{"formula": "K3MoO4", "sg": "Pnma", "xc": "r2SCAN+U", "energy of formation [eV/atom]": -1.97}
{"formula": "BiCuTe2", "sg": "R3m", "xc": "PBEsol", "energy of formation [eV/atom]": -0.10, "expt.": "BiCuTe2 (phase not stated): formation enthalpy = -61.3 kJ/mol (298 K, EMF)"}
{"formula": "In8AsO8", "sg": "Fm-3m", "xc": "PBEsol", "energy of formation [eV/atom]": -1.14}
{"formula": "CdIn2Cl6", "sg": "P312", "xc": "r2SCAN+rVV10", "energy of formation [eV/atom]": -1.33}